formula, symmetry, system, method, remark, ΔE_sub [eV]
yttrium pentaphosphide, P21/m, "hafnium substitutional on yttrium, 1 in 6", optB88-vdW, doubtful: it includes the strain energy of another functional's geometry, 1.5
GaSc3CN, P-3m1, "cadmium substitutional on gallium, 1 in 6", HSE06, -, 0.5
CrMo3Nb4, P4/mmm, "zirconium substitutional on niobium (8-fold site), 1 in 16", r2SCAN, -, 0.6
Bi2Mg2NaK, P4mm, "tellurium substitutional on bismuth (site 1 of 2), 1 in 8", r2SCAN, -, -0.2